{"formula": "Ge2 O8 Ti1 Zr1", "sg": "I-4", "xc": "PBEsol+DMFT", "largest lasting magnetic moment of any d shell in the paramagnetic regime [Bohr magnetons]": 0.037, "maximum short-time (τ = 0) d-shell moment [Bohr magnetons]": 1.150}
{"formula": "Ti2NbTe4", "sg": "C2/m", "case": "+2.25% biaxial strain in the (001) plane, other dimensions held", "xc": "PBEsol+DMFT", "largest lasting magnetic moment of any d shell in the paramagnetic regime [Bohr magnetons]": 0.776, "maximum short-time (τ = 0) d-shell moment [Bohr magnetons]": 1.901, "mass enhancement m*/m": 1.731}
{"formula": "Cu1 Ni1", "sg": "Pm-3m", "case": "lattice parameters set to IrCu values", "xc": "PBEsol+DMFT", "largest lasting magnetic moment of any d shell in the paramagnetic regime [Bohr magnetons]": 0.415, "maximum short-time (τ = 0) d-shell moment [Bohr magnetons]": 1.017, "mass enhancement m*/m": 2.921}
{"formula": "Rh3 V1", "sg": "Pm-3m", "case": "+1.6% (111) biaxial strain", "xc": "PBEsol+DMFT", "largest lasting magnetic moment of any d shell in the paramagnetic regime [Bohr magnetons]": 0.140, "maximum short-time (τ = 0) d-shell moment [Bohr magnetons]": 1.873, "mass enhancement m*/m": 1.213}
{"formula": "CuMg3O4", "sg": "R-3m", "case": "on the lattice of CdMg3O4", "xc": "PBEsol+DMFT", "largest lasting magnetic moment of any d shell in the paramagnetic regime [Bohr magnetons]": 0.938, "maximum short-time (τ = 0) d-shell moment [Bohr magnetons]": 0.969}
{"formula": "Ni1 O6 Ta2", "sg": "Cmmm", "xc": "PBEsol+DMFT", "remark": "not the ground state", "largest lasting magnetic moment of any d shell in the paramagnetic regime [Bohr magnetons]": 1.856, "maximum short-time (τ = 0) d-shell moment [Bohr magnetons]": 1.899}
{"formula": "Fe1 I1 Y1", "sg": "P-3m1", "case": "lattice parameters set to YGaI values", "xc": "PBEsol+DMFT", "largest lasting magnetic moment of any d shell in the paramagnetic regime [Bohr magnetons]": 1.112, "maximum short-time (τ = 0) d-shell moment [Bohr magnetons]": 2.100, "mass enhancement m*/m": 2.553}
{"formula": "La2 Ni1 O4", "sg": "Cmce", "xc": "PBEsol+DMFT", "largest lasting magnetic moment of any d shell in the paramagnetic regime [Bohr magnetons]": 1.802, "maximum short-time (τ = 0) d-shell moment [Bohr magnetons]": 1.863}
{"formula": "Ag8 Fe1", "sg": "I4/mmm", "xc": "PBEsol+DMFT", "largest lasting magnetic moment of any d shell in the paramagnetic regime [Bohr magnetons]": 2.818, "maximum short-time (τ = 0) d-shell moment [Bohr magnetons]": 2.878}
{"formula": "Pb2NbTaO6", "sg": "P4/mmm", "case": "at 12 GPa", "xc": "PBEsol+DMFT", "largest lasting magnetic moment of any d shell in the paramagnetic regime [Bohr magnetons]": 0.284, "maximum short-time (τ = 0) d-shell moment [Bohr magnetons]": 1.524, "mass enhancement m*/m": 1.152}
{"formula": "Sc4CoCu2Ga", "sg": "R-3m", "case": "+2.4% biaxial strain in the (10-10) plane", "xc": "PBEsol+DMFT", "largest lasting magnetic moment of any d shell in the paramagnetic regime [Bohr magnetons]": 0.163, "maximum short-time (τ = 0) d-shell moment [Bohr magnetons]": 1.444, "mass enhancement m*/m": 1.055}
{"formula": "TiPt3Au2", "sg": "Cmmm", "xc": "PBEsol+DMFT", "largest lasting magnetic moment of any d shell in the paramagnetic regime [Bohr magnetons]": 0.091, "maximum short-time (τ = 0) d-shell moment [Bohr magnetons]": 1.559, "mass enhancement m*/m": 1.054}
{"formula": "Ag2 Cu2 Rh3", "sg": "I4mm", "xc": "PBEsol+DMFT", "largest lasting magnetic moment of any d shell in the paramagnetic regime [Bohr magnetons]": 0.256, "maximum short-time (τ = 0) d-shell moment [Bohr magnetons]": 1.292, "mass enhancement m*/m": 1.268}
{"formula": "Mo2VTe6", "sg": "C2/m", "xc": "PBEsol+DMFT", "largest lasting magnetic moment of any d shell in the paramagnetic regime [Bohr magnetons]": 1.973, "maximum short-time (τ = 0) d-shell moment [Bohr magnetons]": 2.477}
{"formula": "Cr1 Rh5 V2", "sg": "Amm2", "case": "Amm2 chemical order, 100% hetero-pairs", "xc": "PBEsol+DMFT", "remark": "not the ground state", "largest lasting magnetic moment of any d shell in the paramagnetic regime [Bohr magnetons]": 2.316, "maximum short-time (τ = 0) d-shell moment [Bohr magnetons]": 2.943}
{"formula": "Sr2Mn2CP2", "sg": "C2/m", "xc": "PBEsol+DMFT", "largest lasting magnetic moment of any d shell in the paramagnetic regime [Bohr magnetons]": 0.494, "maximum short-time (τ = 0) d-shell moment [Bohr magnetons]": 1.986, "mass enhancement m*/m": 1.432}
{"formula": "C1 Sb1 Ti2", "sg": "P63/mmc", "xc": "PBEsol+DMFT", "largest lasting magnetic moment of any d shell in the paramagnetic regime [Bohr magnetons]": 0.107, "maximum short-time (τ = 0) d-shell moment [Bohr magnetons]": 1.582, "mass enhancement m*/m": 1.116}
{"formula": "Hf1 N2 V2", "sg": "Immm", "xc": "PBEsol+DMFT", "largest lasting magnetic moment of any d shell in the paramagnetic regime [Bohr magnetons]": 0.239, "maximum short-time (τ = 0) d-shell moment [Bohr magnetons]": 1.794, "mass enhancement m*/m": 1.316}
{"formula": "A15 Nb3Al", "sg": "Pm-3n", "case": "-1.5% uniaxial strain along [001]", "xc": "PBEsol+DMFT", "largest lasting magnetic moment of any d shell in the paramagnetic regime [Bohr magnetons]": 0.173, "maximum short-time (τ = 0) d-shell moment [Bohr magnetons]": 1.744, "mass enhancement m*/m": 1.134}
{"formula": "Mo1 S6 Sn1 Ti1", "sg": "P3m1", "xc": "PBEsol+DMFT", "largest lasting magnetic moment of any d shell in the paramagnetic regime [Bohr magnetons]": 0.254, "maximum short-time (τ = 0) d-shell moment [Bohr magnetons]": 1.857, "mass enhancement m*/m": 1.250}
{"formula": "Co3Sn4", "sg": "R-3m", "xc": "PBEsol+DMFT", "largest lasting magnetic moment of any d shell in the paramagnetic regime [Bohr magnetons]": 0.462, "maximum short-time (τ = 0) d-shell moment [Bohr magnetons]": 1.380, "mass enhancement m*/m": 1.550}
{"formula": "MoFeIrGe", "sg": "R3m", "xc": "PBEsol+DMFT", "largest lasting magnetic moment of any d shell in the paramagnetic regime [Bohr magnetons]": 2.257, "maximum short-time (τ = 0) d-shell moment [Bohr magnetons]": 2.562}
{"formula": "Al1 Pt2 Ti1", "sg": "P4/mmm", "case": "-2% (001) biaxial strain", "xc": "PBEsol+DMFT", "largest lasting magnetic moment of any d shell in the paramagnetic regime [Bohr magnetons]": 0.260, "maximum short-time (τ = 0) d-shell moment [Bohr magnetons]": 1.630, "mass enhancement m*/m": 1.199}
{"formula": "Ca2 Fe2 N3", "sg": "C2/m", "xc": "PBEsol+DMFT", "largest lasting magnetic moment of any d shell in the paramagnetic regime [Bohr magnetons]": 0.881, "maximum short-time (τ = 0) d-shell moment [Bohr magnetons]": 2.102, "mass enhancement m*/m": 1.908}